DFT results

| Crystal | Method | Surface energy [J/m²] | Clearing potential [eV] | Mean surface stress [N/m] | Distance to a phase boundary [eV] | Segregation energy [eV] |
|---|---|---|---|---|---|---|
| Bi-doped Si(001) with +2.5% applied strain in Br ambient (Δμ_Br = −0.5 eV) | r2SCAN | 0.808 | -1.11 | 0.0949 | 0.58 | -1.98 |